ScAl$_2$CNO (R$\bar{3}$m), As$_{\mathrm{O}}$, 1-in-8 replacement
functional: HSE
substitution energy E$_{sub}$: 8.65 eV